First-principles data

Q: What does hybrid DFT (HSE06) give for the TiRu2Pt2Al3(110) surface (P4mm, #99) (4.4 Å thick) (remark: doubtful: it includes the strain energy of another functional's geometry)?
A: The γ_surf is 2.03 J m⁻².

Q: What does DFT (r2SCAN) give for a (110)-oriented slab of LaScAgGa (thickness ≈ 13 Å, Al substituted for the outermost Ga)?
A: The average DOS within approximately ±0.2 eV of the Fermi level is 0.794 states/eV per atom.